Computed values

crystal; system; functional; remark; result
gaseous TaMe4; name: tetramethyltantalum; ωB97M-V//ωB97X-D3(BJ); -; "Ta 5d character of the added electron's orbital in the geometry-optimised anion 85 %; H 1s character of the added electron's orbital in the geometry-optimised anion 11 %; r.m.s. radius of the attached electron's orbital in the geometry-optimised anion 1.6 Å"
gaseous TaEtCl2; name: dichloro(ethyl)tantalum; ωB97M-V//ωB97X-D3(BJ); a ground state's spin is unsure; "Ta 5d character of the added electron's orbital in the geometry-optimised anion 56 %; Ta 6s character of the added electron's orbital in the geometry-optimised anion 37 %; r.m.s. radius of the attached electron's orbital in the geometry-optimised anion 1.9 Å"
gaseous Ta(NtBu)Cl; name: (tert-butylimido)chlorotantalum; ωB97M-V//ωB97X-D3(BJ); -; "Ta 5d character of the added electron's orbital in the geometry-optimised anion 86 %; Ta 6s character of the added electron's orbital in the geometry-optimised anion 13 %; r.m.s. radius of the attached electron's orbital in the geometry-optimised anion 1.5 Å"
gaseous TaO2I; name: iododioxotantalum; ωB97M-V//ωB97X-D3(BJ); -; "Ta 5d character of the added electron's orbital in the geometry-optimised anion 53 %; Ta 6s character of the added electron's orbital in the geometry-optimised anion 35 %; O 2p character of the added electron's orbital in the geometry-optimised anion 4 %; fraction of the relaxed anion's excess-electron orbital outside the occupied free-atom shells 6 %; r.m.s. radius of the attached electron's orbital in the geometry-optimised anion 1.7 Å"